Calculated properties

| Crystal | Symmetry | Case | Theory | Remark | Ionization energy [eV] |
|---|---|---|---|---|---|
| Ba2SrBN3 | P4/mmm, tetragonal | (110)-oriented surface, Ba2SrBN3 termination above Ba2SrBN3, from the bulk band edges | HSE06 hybrid DFT | - | 2.66 |
| thulium magnesium selenide Tm2MgSe4 | Fd-3m, cubic | (100)-oriented surface, half a plane of Mg termination above Tm2Se4, from the bulk band edges | r2SCAN+rVV10 | 4f levels left out | 5.70 |
| Gd2GeO5 | Pnma, orthorhombic | (001)-oriented surface, O termination above Gd, from the bulk band edges | r2SCAN meta-GGA | - | 5.58 |
| strontium scandium niobium oxide Sr2ScNbO6 | P2_1/c, monoclinic | (010)-oriented surface, 2 O termination above Sr2ScNbO2, from the bulk band edges | HSE06 hybrid DFT | - | 7.32 |
| ordered W0.75Mo0.25Se2 | P-6m2, hexagonal | (0001)-oriented surface, Se termination above Mo, from the bulk band edges | r2SCAN+rVV10 | - | 5.09 |
| ordered Ba1.5Ca0.5Si | Ibam, orthorhombic | (011)-oriented surface, Si termination above Ba, from the bulk band edges | r2SCAN meta-GGA | - | 2.75 |
| Ca2ZrTiGe2O10 | P-1, triclinic | (110)-oriented surface, O termination above O, O, O and Ca2ZrTiGe2O2, from the bulk band edges | HSE06 hybrid DFT | - | 8.14 |
| TlAgTe | Pnma | (101) surface, ending in Tl over Tl and Te, from the bulk band edges | HSE06 hybrid DFT | - | 4.36 |
| ordered Ga0.5Al0.5P | P-4m2, tetragonal | (001)-oriented surface, half a plane of Ga termination above P, from the bulk band edges | HSE06 hybrid DFT | - | 5.57 |
| Sr2MnGe2O7 melilite | - | (100)-oriented surface, O termination above Sr, from the bulk band edges | r2SCAN+U | - | 5.84 |
| Cu2CdGeTeSe3 | Cm, monoclinic | (001)-oriented surface, half a plane of Cu termination above 2 Se, from the bulk band edges | HSE06 hybrid DFT | - | 5.31 |
| InSiSe3 | C2/m, monoclinic | (20-1)-oriented surface, Se termination above Se and In, from the bulk band edges | r2SCAN+rVV10 | - | 5.36 |